Calculated properties

Within r2SCAN+rVV10, C12H36Cl2P4W (#121) is found to have a θCW of -1.3 K.
193Ir Mössbauer spectroscopy of In3 Ir2 Sr1 (#63) was studied in r2SCAN, where its iridium isomer shift referenced to metallic iridium equals -0.78 mm/s.
Within r2SCAN, In1 Nb1 O4 (#63) is found to have an elastic constant C44 of 51.3 GPa, an elastic constant C55 of 37.5 GPa and an elastic constant C66 of 27.1 GPa.
Within r2SCAN, Mn1 Mo1 P1 (#62) is found to have a Mn–P nearest-neighbor distance of 2.30 angstrom and a Mo–P nearest-neighbor distance of 2.46 angstrom.
Mg2 O7 V2 (#15) was studied in r2SCAN, where its effective electron mass at 7° to the a direction equals 3.0 m_0, its electron m* at 7° relative to the a–b plane normal equals 4.7 m_0 and its effective mass of electrons along the crystallographic b axis equals 18 m_0.
Within r2SCAN shifted to the HSE06 gap, H2 K1 Pd1 Rb1 (#107) is found to have a theoretical absorption onset energy minus bandgap of 0.39 eV, a direct-transition absorption onset at α = 10 × 10⁴ cm⁻¹ of 2.10 eV and a maximum theoretical PV efficiency for a 0.5-micrometer-thick absorber (direct absorption only) of 17.0 %.
F6 K2 Ti1 (#164) was studied in HSE06, where its theoretical E_gap equals 7.15 eV.
Cd1 Cl2 I2 Tl2 (#139) was studied in r2SCAN+rVV10 shifted to the HSE06 gap, where its n(E ⊥ c) at 589 nm equals 2.27 and its index of refraction along c at a wavelength of 589 nm equals 2.35.